We ran r2SCAN+SOC on ZnCdMgS3 (space group P6_3mc, No. 186) and found that its calculated minimum vertical band gap is 2.223 eV.
We ran HSE06 hybrid DFT on the BiTl5Te4(110) surface (space group C2/m, No. 12) (8.8 Å thick) and found that its calculated minimum vertical band gap is 1.510 eV.
When the ScRbCs2F6(110) surface (space group Fm-3m, No. 225) (6.6 Å thick) is calculated with HISS+SOC, the calculated minimum vertical band gap is 7.983 eV.
We ran TASK on the Mg3SSe2(010) surface (space group Cc, No. 9) (12.4 Å thick) and found that its calculated minimum vertical band gap is 4.998 eV.
We ran DFT (PBEsol) on the (110) surface of Sc2InAlN4 (space group P4/mmm) (8.9 Å film) and found that its calculated minimum vertical band gap is 0.511 eV.
We ran HSE06 hybrid DFT on the SnZnCu2SeTe3(010) surface (space group Cm, No. 8) (12.7 Å thick) and found that its calculated minimum vertical band gap is 1.104 eV.
We ran rVV10 on PtZrSSe3 (space group Pm, No. 6) (remark: doubtful: the gap is so narrow that the bands may be crossed or inverted) and found that its calculated minimum vertical band gap is 0.491 eV.
When the ZnCd3STe3(11-20) surface (space group R3m, No. 160) (11.0 Å thick) is calculated with HSE06 hybrid DFT, the calculated minimum vertical band gap is 2.081 eV.
We ran rVV10 on LaI3 (space group Cmcm, No. 63) and found that its calculated minimum vertical band gap is 1.957 eV.
We ran HSE03 on the (001) surface of AlSiP3 (space group Pnma) (9.1 Å film) and found that its calculated minimum vertical band gap is 0.952 eV.
When the orthorhombic KCN(001) surface (space group Pmmn, No. 59) (15.8 Å thick) is calculated with DFT (PBEsol), the calculated minimum vertical band gap is 4.720 eV.
When Fe4HfGe6 (space group I-42m, No. 121) is calculated with HISS, the calculated minimum vertical band gap is 1.080 eV and the hole effective mass (harmonic mean over directions) is 0.949 m_0.
When the Ga2BP3(11-20) surface (space group P3m1, No. 156) (3.6 Å thick) is calculated with HISS, the calculated minimum vertical band gap is 2.823 eV.
When the Cd5SSeTe3(010) surface (space group Cm, No. 8) (8.9 Å thick) is calculated with DFT (PBEsol), the calculated minimum vertical band gap is 1.458 eV.
When a nanosheet of PbB2O3F2 (space group P31m, No. 157) (1L) is calculated with HSE06 hybrid DFT, the calculated minimum vertical band gap is 5.464 eV.
When the LuLiTe2(11-20) surface (space group R-3m, No. 166) (6.3 Å thick) is calculated with r2SCAN meta-GGA, the calculated minimum vertical band gap is 1.079 eV.
When zincblende BePo (space group F-43m, No. 216) is calculated with r2SCAN meta-GGA, the calculated minimum vertical band gap is 2.207 eV.
When TlLuS2 (space group R-3m, No. 166) is calculated with r2SCAN meta-GGA, the calculated minimum vertical band gap is 2.930 eV.
When the AgYSrSSe2(110) surface (space group Cmcm, No. 63) (3.9 Å thick) is calculated with HSE06 hybrid DFT, the calculated minimum vertical band gap is 2.054 eV.
We ran HSE06 hybrid DFT on a sheet of CoCl3 (space group C2/m) (1 layer) and found that its calculated minimum vertical band gap is 3.571 eV and its hole effective mass (harmonic mean over directions) is 1.414 m_0.
When the ordered Hg0.4Zn0.6Te(010) surface (space group Cm, No. 8) (6.6 Å thick) is calculated with DFT-LDA, the calculated minimum vertical band gap is 1.347 eV.
When the ZnBeTe2(11-20) surface (space group P3m1, No. 156) (10.3 Å thick) is calculated with HSE12s, the calculated minimum vertical band gap is 3.110 eV.
When the (100) surface of In3GaAlSb5 (space group Imm2) (4.5 Å film) is calculated with HSE06 hybrid DFT, the calculated minimum vertical band gap is 1.459 eV.
When the (110) surface of Mg2HfO4 (space group C2/m) (12.6 Å film) is calculated with HSE06 hybrid DFT, the calculated minimum vertical band gap is 4.686 eV.
We ran DFT (PBEsol) on the (10-10) surface of MgS (space group P63mc) (10.4 Å film) and found that its calculated minimum vertical band gap is 0.344 eV.
We ran HSE06 hybrid DFT on the ZnHg3CdTe5(11-20) surface (space group R3m, No. 160) (4.5 Å thick) and found that its calculated minimum vertical band gap is 2.264 eV.
We ran DFT (PBEsol) on the Cu2Ba3O5(010) surface (space group Immm, No. 71) (4.0 Å thick) (remark: doubtful: the gap is so narrow that the bands may be crossed or inverted) and found that its calculated minimum vertical band gap is 0.290 eV.
We ran HSE06 hybrid DFT on the Zn2Pb3S5(010) surface (space group C2/m, No. 12) (4.1 Å thick) and found that its calculated minimum vertical band gap is 2.563 eV.
We ran HISS on the Sn2OFBr(110) surface (space group Cmme, No. 67) (5.1 Å thick) and found that its calculated minimum vertical band gap is 3.799 eV.
When a nanosheet of HgSnSe2 (space group R3m, No. 160) (3-layer slab) is calculated with HSE06 hybrid DFT (remark: doubtful: the run may have ended in a false, metastable or unconverged electronic or spin state), the calculated minimum vertical band gap is 0.427 eV.
We ran HSE06 hybrid DFT on the ZnHg2S3(010) surface (space group Cmc2_1, No. 36) (10.5 Å thick) and found that its calculated minimum vertical band gap is 1.789 eV.
We ran HSE06 hybrid DFT on Zn2HgS3 (space group R3m, No. 160) and found that its calculated minimum vertical band gap is 1.747 eV.